Formula & Space group & System & Method & Remark & Result \\
\hline
indium gallium arsenide In2GaAs3 & I-4m2, #119 & (100) slab, 8.4 Å film & optB88-vdW & - & CBM depth below vacuum 4.08 eV \\
Ga2TeSe & Cm & sheet, 2 layers & PBE+D3(BJ) & doubtful & valence band maximum below the vacuum level 5.29 eV \\